Simulation summary

Formula; Space group; Case; Functional; Remark; Calculated band gap energy at the crystal face [eV]
Sr₂PdIrO₆(100) slab; C2/m; Sr termination above O; r2SCAN meta-GGA; The ionisation energy lies outside the usual range, so it may be wrong; 0.54
wurtzite beryllium telluride(10-10) slab; P6₃mc; BeTe termination above BeTe; r2SCAN meta-GGA; -; 2.37
Cd₃ZnS₄(100) slab; P-43m; half a layer of Cd termination above 2 S; r2SCAN meta-GGA; -; 1.74
CaMn₄Si₅O₁₅(100) slab; P-1; MnO termination above O; r2SCAN+U; -; 2.61
BaPd₂S₄(001) slab; P2₁/m; half a layer of Ba₂S₂ termination above S; r2SCAN meta-GGA; -; 1.07
BaAl4S7; Pmn21; (100) surface, ending in half a plane of BaS over AlS2; r2SCAN meta-GGA; -; 2.79
C₁₂H₁₀Eu₂O₁₆(010) slab; P-1; O termination above O and EuH; r2SCAN+rVV10; -; 0.07
AgCd₂GaS₄(010) slab; Pmn2₁; Cd₂S₂ termination above GaS; r2SCAN meta-GGA; -; 1.42